First-principles data

* PbSb2O6-type calcium metaantimonate: PBE theoretical smallest direct gap 3.042 eV
* LiSi₂N₃ in Cmc2₁: HSE06@PBE theoretical smallest direct gap 7.124 eV